compound	system	functional	mean length of the bonds between Ni and the ligand's endocyclic N [Å]	mean bond length ⟨Ni–O$_w$⟩ [Å]	hydrogen-bond number N$_{HB}$ (donor: solute, acceptor: outer waters)	total number of HBs accepted from the outer solvating waters
[Ni(C$_3$H$_4$N$_2$)$_3$(H$_2$O)$_3$]²⁺ in aqueous solution	octahedral, triplet, ligand bound by 3 ring N, protonated at ring N ×3; ligand, in any protonation state: imidazole	B3LYP-D4/C-PCM with 12 explicit outer waters	2.078	2.148	6	1